DFT results

crystal & symmetry & functional & result \\
\hline
Ca9Y3Co4O24 & P1 & r2SCAN+U shifted to the HSE06 gap & theoretical absorption onset energy minus bandgap 0.00 eV; direct absorption onset at α = 10 μm⁻¹ 1.78 eV; direct absorption coefficient at 589 nm 27 per μm; maximum theoretical PV efficiency for a 0.5-micrometer-thick absorber (direct absorption only) 32.9 % \\
monoclinic AgS2IO8 & #12 & r2SCAN+rVV10 & main component Vzz of the EFG tensor at Ag -9.26 ×10²¹ V/m²; silver electric field gradient (EFG) asymmetry parameter 0.14; main component Vzz of the EFG tensor at S -5.21 ×10²¹ V/m²; sulfur electric field gradient (EFG) asymmetry parameter 0.42; absolute value of the nuclear quadrupole coupling constant of sulfur 8.74 MHz; highest pure quadrupole resonance frequency of sulfur 4.50 MHz \\
Pd6Cu2Zn & Fmmm & r2SCAN & D(EF) 0.58 per eV per atom \\
Zr4VSe8 & C2/m & HSE06 & theoretical energy band gap 0.0 eV \\
monoclinic CoPdAs6 & #12 & r2SCAN & worst-axis ρ0λ 33.9 ×10⁻¹⁶ Ω m²; spin polarization P of the electric current 22 % \\
tetragonal EuFe2P2 & #139 & r2SCAN & maximum sphere-projected spin moment 6.75 μ_B \\
ScInF4 & C2/c & r2SCAN & pressure derivative of the band gap -164 meV/GPa; theoretical band-gap deformation potential dE_g/d ln V 4.26 eV; theoretical V(∂Eg^dir/∂V) 4.26 eV; B 26.0 GPa \\
tetragonal ordered Hf0.5Zr0.5Al & #123 & r2SCAN & K0 113 GPa \\
monoclinic ordered Ba0.5Sr0.25Ca0.25Te & #10 & r2SCAN+rVV10 & volume 39 Å³ per atom \\
cubic Cs2LiCo(CN)6 & #225 & r2SCAN & ΔE(VB1–VB2) 0.00 eV \\
tetragonal CaIrGa3 & #107 & r2SCAN & bare Drude plasma energy 5.66 eV; minimum Drude plasma frequency over polarization directions 5.14 eV; lowest bulk plasmon energy 14.20 eV; localised surface plasmon Q factor (−ε1/ε2) for 633 nm light 0.87; solar-weighted absorptance of an optically thick sample 32 %; fraction of daylight transmitted by a 10-nm-thick film 29 % \\
orthorhombic MnNi3 & #47 & r2SCAN & average imaginary part of the interband relative permittivity (800–2500 nm) 29 \\